DFT results

Tl2PaSb2S6 [C2/m] / r²SCAN+rVV10 shifted to the HSE06 gap / n (λ = 589 nm, E at 34° to c): 2.91 / refractive index at 589 nm in a direction 16° from the a axis: 3.09 / refractive index at 589 nm for light polarized along b: 3.09
KEu(SO4)F [P-1] / r²SCAN shifted to the HSE06 gap / refractive index at 589 nm in a direction 14° from the a axis: 1.60 / refractive index at 589 nm for light polarized at 45° to b: 1.60 / n (λ = 589 nm, E at 6° to c): 1.63
Na5CrBr8 [Cmmm] / r²SCAN+U+rVV10 shifted to the HSE06 gap / real part of the refractive index for E ∥ a at 589 nm: 1.82 / refractive index at 589 nm for light polarized along b: 1.82 / refractive index at 589 nm for light polarized along c: 1.83
AgIrTe2 [R-3m] / r²SCAN shifted to the HSE06 gap + spin-orbit coupling / n_o(589 nm): 4.10 / refractive index at 589 nm for light polarized along c: 3.67
Ca3BeON2 [P4/mmm] / r²SCAN shifted to the HSE06 gap / n_o(589 nm): 2.15 / refractive index at 589 nm for light polarized along c: 2.39
Sr2BiInS5 [Cmc21] / r²SCAN shifted to the HSE06 gap + spin-orbit coupling / real part of the refractive index for E ∥ a at 589 nm: 3.00 / refractive index at 589 nm for light polarized along b: 2.81 / refractive index at 589 nm for light polarized along c: 2.90
TlHgO [C2/m] / r²SCAN+rVV10 shifted to the HSE06 gap / refractive index at 589 nm for light polarized along b: 3.28 / n (λ = 589 nm, E at 11° to c): 3.47 / refractive index at 589 nm in a direction 13° from the a axis: 3.51
LiPtBr4 [P2_1/c] / r²SCAN+rVV10 shifted to the HSE06 gap / refractive index at 589 nm for light polarized along b: 1.79 / index of refraction at 589 nm almost perpendicular to the ab-plane: 2.54 / refractive index at 589 nm in a direction 3° from the a axis: 2.65
Na6BeO4 [P6_3mc] / r²SCAN shifted to the HSE06 gap / n_o(589 nm): 1.68 / refractive index at 589 nm for light polarized along c: 1.65
Ga7BN8 [Cm] / r²SCAN shifted to the HSE06 gap / index of refraction at 589 nm almost perpendicular to the ab-plane: 2.28 / refractive index at 589 nm for light polarized along b: 2.29 / refractive index at 589 nm in a direction 3° from the a axis: 2.31
C3H8ON2 [P2_12_12] / r²SCAN+rVV10 shifted to the HSE06 gap / real part of the refractive index for E ∥ a at 589 nm: 1.57 / refractive index at 589 nm for light polarized along b: 1.58 / refractive index at 589 nm for light polarized along c: 1.63
Sr2LuPaO6 [P21/c] / r²SCAN shifted to the HSE06 gap / n (λ = 589 nm, E at 46° to c): 1.92 / refractive index at 589 nm for light polarized along b: 1.93 / refractive index at 589 nm in a direction 11° from the a axis: 1.94